Relaxed structures from a DFT study of F on C's site at the C core of the Lomer edge dislocation in SiC (F-43m)

They can include metastable forms and reference structures, such as a clean host or a free molecule. Learned potentials proposed many of the starting structures, and made any amorphous part.

The defect in the dipole's cell (C279FSi280, net moment 1 μB), relaxed in r2SCAN:
560
Lattice="15.3561 -15.482 -1.5404 15.3562 15.482 1.5401 0 0 12.3218" pbc="T T T"
Si 15.321 -13.818 0
C 13.922 -12.65 0
C 16.972 -12.722 0
Si 15.75 -9.391 0.001
Si 18.828 -9.437 0.001
Si 12.739 -9.317 0.001
Si 9.722 -9.219 0.003
C 14.278 -8.259 0.002
C 17.316 -8.296 0.002
C 20.431 -8.348 0.001
C 8.176 -8.213 0.003
C 11.265 -8.214 0.002
Si 6.649 -5.167 0.001
Si 9.725 -5.166 0.001
Si 12.738 -5.069 0.002
Si 15.743 -4.967 0.01
Si 18.826 -4.931 0.006
Si 21.978 -4.883 -0.002
Si 25.142 -4.9 -0.01
C 8.187 -4.18 0
C 5.179 -4.062 0
C 11.196 -4.061 0
C 14.167 -3.898 0.003
C 17.23 -3.827 0.018
C 20.352 -3.779 0.005
C 26.761 -3.797 -0.002
C 23.582 -3.73 -0.02
Si 7.037 -1.041 0
Si 9.336 -1.041 0
Si 4.18 -0.678 0
Si 12.194 -0.675 0.001
Si 1.131 -0.583 0
Si 15.248 -0.57 0.003
Si 18.36 -0.509 0.004
Si 28.743 -0.517 0
Si 21.59 -0.389 0
Si 25.553 -0.372 0
C 15.081 -14.905 1.54
Si 14.077 -11.562 1.541
Si 17.125 -11.629 1.541
C 18.76 -10.556 1.541
C 15.667 -10.485 1.541
C 12.678 -10.374 1.541
Si 8.182 -7.194 1.541
Si 11.271 -7.19 1.541
Si 14.292 -7.188 1.542
Si 17.33 -7.182 1.542
Si 20.437 -7.198 1.541
Si 23.548 -7.21 1.539
C 6.639 -6.183 1.541
C 9.73 -6.184 1.541
C 12.778 -6.118 1.541
C 15.794 -6.069 1.544
C 18.874 -6.063 1.543
C 21.996 -6.035 1.54
Si 8.188 -3.177 1.54
Si 5.252 -3.02 1.54
Si 11.126 -3.017 1.54
Si 14.049 -2.81 1.543
Si 26.857 -2.675 1.54
Si 23.618 -2.603 1.509
C 6.772 -2.051 1.54
C 9.604 -2.05 1.54
C 3.933 -1.76 1.541
C 12.444 -1.755 1.541
C 15.469 -1.648 1.548
C 21.927 -1.577 1.501
C 28.545 -1.614 1.54
C 25.348 -1.493 1.539
Si 6.235 1.436 1.54
Si 10.125 1.437 1.54
Si 3.051 1.599 1.54
Si 13.296 1.609 1.539
Si 16.344 1.708 1.529
Si 19.227 1.763 1.49
Si 27.659 1.759 1.539
Si 24.847 2.088 1.535
C 8.179 2.41 1.54
C 4.78 2.657 1.54
C 11.573 2.662 1.54
C 14.712 2.787 1.534
C 17.715 2.907 1.513
C 26.395 3.052 1.536
C 23.516 3.286 1.547
Si 6.619 5.948 1.54
Si 9.747 5.947 1.539
Si 12.892 6.045 1.538
Si 15.966 6.096 1.535
Si 18.988 6.154 1.542
Si 21.989 6.252 1.547
C 8.185 7.111 1.539
C 11.294 7.13 1.538
C 14.406 7.185 1.538
C 17.451 7.213 1.54
C 20.457 7.264 1.542
Si 18.999 10.406 1.54
Si 12.919 10.53 1.539
Si 16.005 10.49 1.54
C 14.524 11.619 1.54
C 17.571 11.573 1.54
Si 17.133 -2.698 1.567
Si 20.291 -2.651 1.552
C 18.603 -1.522 1.581
Si 22.247 2.015 1.552
C 20.645 2.933 1.586
Si 15.321 -13.819 3.081
C 13.922 -12.651 3.081
C 16.972 -12.723 3.081
Si 15.75 -9.391 3.081
Si 18.828 -9.437 3.081
Si 12.739 -9.318 3.081
Si 9.722 -9.219 3.079
C 14.279 -8.259 3.081
C 17.316 -8.297 3.081
C 20.433 -8.348 3.081
C 8.177 -8.213 3.078
C 11.265 -8.215 3.08
Si 6.65 -5.166 3.08
Si 9.725 -5.166 3.08
Si 12.739 -5.068 3.081
Si 15.745 -4.967 3.081
Si 18.832 -4.93 3.081
Si 21.987 -4.883 3.081
Si 25.145 -4.899 3.081
C 8.188 -4.18 3.081
C 5.18 -4.062 3.081
C 11.197 -4.061 3.081
C 14.169 -3.898 3.081
C 17.233 -3.833 3.081
C 20.365 -3.782 3.081
C 26.766 -3.798 3.081
C 23.588 -3.721 3.081
Si 7.036 -1.042 3.081
Si 9.332 -1.043 3.081
Si 4.182 -0.678 3.081
Si 12.183 -0.673 3.081
Si 1.137 -0.583 3.081
Si 15.223 -0.555 3.081
Si 22.004 -0.62 3.081
Si 28.758 -0.517 3.081
Si 25.598 -0.37 3.081
Si 18.332 -0.184 3.08
F 20.519 0.053 3.081
C 5.899 0.377 3.081
C 10.462 0.38 3.081
C 2.805 0.515 3.081
C 13.545 0.53 3.081
C 16.566 0.662 3.081
C 27.356 0.671 3.081
C 22.857 0.989 3.081
C 24.454 1.082 3.081
Si 8.179 3.579 3.081
Si 4.906 3.764 3.081
Si 11.449 3.767 3.081
Si 14.572 3.871 3.081
Si 17.606 3.955 3.081
Si 20.577 4.051 3.081
Si 26.48 4.098 3.081
Si 23.527 4.263 3.081
C 6.592 4.786 3.081
C 9.767 4.787 3.081
C 12.948 4.933 3.081
C 16.03 5.016 3.081
C 19.041 5.095 3.081
C 21.987 5.232 3.081
C 25.06 5.251 3.081
Si 11.3 8.274 3.079
Si 14.404 8.291 3.08
Si 17.444 8.281 3.081
Si 20.457 8.288 3.081
C 9.754 9.436 3.078
C 12.867 9.406 3.08
C 15.946 9.397 3.081
C 18.954 9.358 3.081
Si 14.648 12.72 3.08
Si 17.697 12.658 3.081
C 16.275 13.811 3.081
C 15.073 -14.906 4.621
Si 14.077 -11.562 4.622
Si 17.125 -11.629 4.621
C 18.761 -10.557 4.621
C 15.667 -10.485 4.621
C 12.68 -10.372 4.622
Si 8.183 -7.195 4.618
Si 11.271 -7.19 4.619
Si 14.293 -7.188 4.62
Si 17.33 -7.182 4.619
Si 20.438 -7.198 4.62
Si 23.549 -7.21 4.622
C 6.64 -6.183 4.62
C 9.73 -6.185 4.62
C 12.778 -6.118 4.62
C 15.794 -6.069 4.618
C 18.874 -6.063 4.619
C 21.997 -6.035 4.622
Si 8.188 -3.177 4.621
Si 5.253 -3.02 4.622
Si 11.126 -3.018 4.621
Si 14.049 -2.81 4.619
Si 17.133 -2.698 4.594
Si 20.291 -2.651 4.609
Si 26.857 -2.674 4.622
C 6.772 -2.051 4.622
C 9.604 -2.051 4.621
C 3.934 -1.76 4.621
C 12.444 -1.756 4.62
C 15.469 -1.648 4.614
C 28.545 -1.614 4.621
C 18.603 -1.522 4.58
C 25.348 -1.493 4.623
Si 6.235 1.436 4.621
Si 10.125 1.437 4.622
Si 3.051 1.599 4.621
Si 13.296 1.609 4.622
Si 16.344 1.708 4.632
Si 27.659 1.759 4.622
Si 22.247 2.015 4.61
Si 24.847 2.088 4.626
C 8.179 2.41 4.622
C 4.78 2.657 4.621
C 11.573 2.662 4.622
C 14.712 2.787 4.628
C 17.715 2.907 4.649
C 20.646 2.933 4.575
C 26.394 3.051 4.625
C 23.516 3.286 4.614
Si 6.62 5.948 4.621
Si 9.748 5.947 4.622
Si 12.892 6.046 4.623
Si 15.966 6.096 4.626
Si 18.988 6.154 4.62
Si 21.989 6.252 4.615
C 8.186 7.112 4.621
C 11.295 7.13 4.622
C 14.407 7.185 4.623
C 17.451 7.213 4.621
C 20.457 7.265 4.619
Si 19 10.405 4.621
Si 12.922 10.529 4.621
Si 16.006 10.489 4.621
C 14.526 11.619 4.621
C 17.572 11.573 4.621
Si 23.618 -2.603 4.652
C 21.927 -1.577 4.66
Si 19.228 1.764 4.672
C 17.23 -3.827 6.143
Si 20.586 4.05 6.14
C 21.993 5.232 6.146
Si 15.318 -13.819 6.161
C 13.92 -12.651 6.161
C 16.971 -12.723 6.161
Si 15.75 -9.391 6.161
Si 18.828 -9.437 6.161
Si 12.741 -9.317 6.161
Si 9.724 -9.219 6.158
C 14.279 -8.258 6.16
C 17.316 -8.296 6.16
C 20.432 -8.348 6.161
C 8.178 -8.214 6.155
C 11.266 -8.214 6.159
Si 6.65 -5.168 6.161
Si 9.724 -5.169 6.161
Si 12.737 -5.07 6.16
Si 15.743 -4.967 6.152
Si 18.826 -4.931 6.155
Si 21.978 -4.883 6.163
Si 25.142 -4.9 6.171
C 8.187 -4.181 6.161
C 5.181 -4.063 6.162
C 11.195 -4.063 6.161
C 14.166 -3.899 6.158
C 20.352 -3.779 6.156
C 26.761 -3.796 6.163
C 23.582 -3.73 6.181
Si 7.037 -1.041 6.161
Si 9.336 -1.042 6.161
Si 4.18 -0.678 6.161
Si 12.194 -0.675 6.161
Si 1.131 -0.583 6.161
Si 15.248 -0.57 6.158
Si 18.36 -0.509 6.157
Si 28.743 -0.517 6.161
Si 21.59 -0.39 6.162
Si 25.552 -0.372 6.161
C 5.898 0.377 6.161
C 10.471 0.378 6.161
C 2.802 0.515 6.161
C 13.567 0.523 6.16
C 16.655 0.596 6.156
C 19.767 0.665 6.174
C 27.335 0.671 6.161
C 22.739 1.05 6.169
C 24.372 1.059 6.158
Si 8.181 3.579 6.162
Si 4.906 3.764 6.161
Si 11.454 3.766 6.163
Si 14.582 3.868 6.169
Si 17.616 3.952 6.183
Si 26.482 4.099 6.163
Si 23.533 4.263 6.153
C 6.593 4.786 6.161
C 9.77 4.786 6.162
C 12.954 4.931 6.165
C 16.037 5.017 6.175
C 19.049 5.095 6.157
C 25.064 5.253 6.156
Si 11.3 8.274 6.164
Si 14.405 8.292 6.164
Si 17.446 8.282 6.162
Si 20.459 8.287 6.159
C 9.755 9.437 6.165
C 12.868 9.407 6.163
C 15.947 9.397 6.162
C 18.956 9.358 6.161
Si 14.648 12.72 6.162
Si 17.697 12.658 6.161
C 16.276 13.811 6.161
C 15.071 -14.906 7.701
Si 14.077 -11.562 7.701
Si 17.125 -11.628 7.701
C 18.76 -10.556 7.701
C 15.667 -10.485 7.701
C 12.68 -10.373 7.701
Si 8.181 -7.201 7.701
Si 11.27 -7.192 7.701
Si 14.292 -7.187 7.699
Si 17.327 -7.182 7.699
Si 20.434 -7.198 7.701
Si 23.545 -7.209 7.702
C 6.641 -6.185 7.702
C 9.728 -6.188 7.701
C 12.776 -6.119 7.7
C 15.792 -6.067 7.695
C 18.869 -6.063 7.697
C 21.991 -6.035 7.702
Si 8.187 -3.178 7.702
Si 5.252 -3.02 7.702
Si 11.123 -3.019 7.701
Si 14.041 -2.816 7.7
Si 17.097 -2.749 7.698
Si 20.255 -2.665 7.701
Si 26.84 -2.671 7.701
Si 23.56 -2.551 7.705
C 6.771 -2.051 7.702
C 9.602 -2.051 7.702
C 3.932 -1.76 7.702
C 12.442 -1.758 7.701
C 15.462 -1.662 7.699
C 18.558 -1.608 7.701
C 28.535 -1.613 7.701
C 21.777 -1.492 7.704
C 25.325 -1.486 7.702
Si 6.234 1.436 7.702
Si 10.136 1.436 7.702
Si 3.05 1.599 7.702
Si 13.321 1.602 7.702
Si 16.409 1.669 7.702
Si 19.435 1.754 7.704
Si 27.654 1.757 7.702
Si 22.253 2.072 7.702
Si 24.836 2.078 7.702
C 8.182 2.41 7.702
C 4.78 2.657 7.702
C 11.588 2.658 7.702
C 14.753 2.765 7.702
C 17.807 2.837 7.702
C 20.699 3.036 7.701
C 26.389 3.044 7.702
C 23.542 3.309 7.7
Si 6.62 5.948 7.702
Si 9.75 5.947 7.703
Si 12.896 6.045 7.705
Si 15.971 6.097 7.709
Si 18.995 6.154 7.699
Si 21.993 6.25 7.693
C 8.187 7.111 7.702
C 11.297 7.129 7.704
C 14.41 7.186 7.706
C 17.456 7.213 7.701
C 20.461 7.264 7.699
Si 19 10.405 7.702
Si 12.919 10.532 7.703
Si 16.006 10.49 7.702
C 14.524 11.62 7.702
C 17.572 11.572 7.702
Si 15.318 -13.819 9.241
C 13.92 -12.651 9.242
C 16.971 -12.723 9.241
Si 15.75 -9.39 9.241
Si 18.827 -9.436 9.241
Si 12.741 -9.316 9.241
Si 9.725 -9.219 9.245
C 14.28 -8.256 9.241
C 17.315 -8.294 9.241
C 20.43 -8.347 9.241
C 8.178 -8.214 9.247
C 11.266 -8.213 9.243
Si 6.649 -5.168 9.242
Si 9.722 -5.169 9.242
Si 12.734 -5.071 9.242
Si 15.733 -4.98 9.242
Si 18.819 -4.941 9.241
Si 21.967 -4.88 9.241
Si 25.129 -4.888 9.241
C 8.186 -4.181 9.242
C 5.18 -4.063 9.242
C 11.193 -4.063 9.241
C 14.162 -3.902 9.242
C 17.214 -3.852 9.241
C 20.341 -3.789 9.241
C 26.753 -3.793 9.242
C 23.552 -3.701 9.241
Si 7.037 -1.041 9.242
Si 9.336 -1.041 9.242
Si 4.179 -0.678 9.242
Si 12.195 -0.676 9.242
Si 1.129 -0.583 9.242
Si 15.247 -0.577 9.242
Si 18.35 -0.515 9.241
Si 28.738 -0.517 9.242
Si 21.55 -0.372 9.242
Si 25.543 -0.37 9.242
C 5.897 0.377 9.242
C 10.474 0.377 9.242
C 2.801 0.515 9.242
C 13.571 0.519 9.242
C 16.66 0.582 9.242
C 19.755 0.67 9.242
C 27.331 0.67 9.242
C 22.726 1.058 9.242
C 24.364 1.06 9.242
Si 8.183 3.579 9.242
Si 4.906 3.764 9.242
Si 11.462 3.763 9.242
Si 14.601 3.856 9.242
Si 17.651 3.92 9.242
Si 20.605 4.091 9.242
Si 26.481 4.097 9.242
Si 23.543 4.276 9.242
C 6.594 4.786 9.242
C 9.774 4.784 9.242
C 12.965 4.924 9.242
C 16.06 4.998 9.242
C 19.053 5.102 9.242
C 22.011 5.255 9.242
C 25.072 5.261 9.242
Si 11.299 8.275 9.245
Si 14.403 8.295 9.242
Si 17.448 8.282 9.242
Si 20.461 8.285 9.242
C 9.752 9.435 9.247
C 12.865 9.409 9.243
C 15.947 9.397 9.242
C 18.958 9.357 9.242
Si 14.642 12.722 9.242
Si 17.694 12.658 9.242
C 16.271 13.811 9.242
C 15.073 -14.906 10.782
Si 14.078 -11.561 10.781
Si 17.125 -11.628 10.782
C 18.76 -10.556 10.782
C 15.667 -10.484 10.782
C 12.68 -10.371 10.78
Si 8.182 -7.196 10.785
Si 11.271 -7.191 10.784
Si 14.291 -7.187 10.785
Si 17.327 -7.182 10.784
Si 20.434 -7.198 10.782
Si 23.545 -7.21 10.78
C 6.64 -6.183 10.783
C 9.729 -6.185 10.783
C 12.776 -6.118 10.783
C 15.792 -6.068 10.788
C 18.869 -6.063 10.785
C 21.991 -6.036 10.781
Si 8.187 -3.177 10.782
Si 5.252 -3.02 10.782
Si 11.123 -3.018 10.782
Si 14.041 -2.816 10.783
Si 17.097 -2.749 10.785
Si 20.255 -2.665 10.782
Si 26.84 -2.671 10.782
Si 23.56 -2.552 10.778
C 6.771 -2.051 10.782
C 9.602 -2.051 10.782
C 3.932 -1.76 10.782
C 12.442 -1.757 10.782
C 15.463 -1.662 10.784
C 18.558 -1.608 10.781
C 28.535 -1.613 10.782
C 21.777 -1.492 10.779
C 25.325 -1.486 10.782
Si 6.234 1.436 10.782
Si 10.136 1.435 10.782
Si 3.05 1.599 10.782
Si 13.321 1.602 10.782
Si 16.409 1.669 10.781
Si 19.435 1.754 10.779
Si 27.654 1.757 10.781
Si 22.253 2.072 10.781
Si 24.836 2.078 10.782
C 8.182 2.41 10.782
C 4.779 2.657 10.782
C 11.588 2.658 10.782
C 14.753 2.765 10.781
C 17.807 2.837 10.781
C 20.699 3.036 10.783
C 26.389 3.044 10.781
C 23.542 3.309 10.783
Si 6.619 5.948 10.782
Si 9.749 5.946 10.781
Si 12.896 6.043 10.779
Si 15.971 6.097 10.775
Si 18.995 6.154 10.784
Si 21.993 6.25 10.79
C 8.185 7.111 10.781
C 11.298 7.127 10.78
C 14.41 7.185 10.777
C 17.456 7.213 10.782
C 20.461 7.264 10.784
Si 18.999 10.405 10.782
Si 12.914 10.533 10.782
Si 16.004 10.491 10.782
C 14.521 11.62 10.782
C 17.571 11.573 10.782
C 5.898 0.377 12.322
C 10.471 0.378 12.323
C 2.802 0.515 12.322
C 13.567 0.523 12.324
C 16.656 0.596 12.327
C 19.767 0.665 12.309
C 27.335 0.671 12.322
C 22.739 1.05 12.315
C 24.372 1.059 12.325
Si 8.181 3.579 12.321
Si 4.906 3.764 12.322
Si 11.454 3.766 12.32
Si 14.582 3.868 12.314
Si 17.616 3.952 12.301
Si 20.586 4.049 12.343
Si 26.483 4.1 12.32
Si 23.533 4.264 12.33
C 6.592 4.786 12.322
C 9.77 4.786 12.321
C 12.954 4.93 12.318
C 16.037 5.016 12.308
C 19.049 5.095 12.326
C 21.992 5.232 12.338
C 25.064 5.253 12.327
Si 11.299 8.274 12.318
Si 14.403 8.292 12.319
Si 17.445 8.282 12.322
Si 20.459 8.287 12.324
C 9.752 9.435 12.316
C 12.865 9.407 12.32
C 15.945 9.397 12.321
C 18.955 9.358 12.322
Si 14.641 12.721 12.322
Si 17.694 12.658 12.322
C 16.271 13.811 12.322
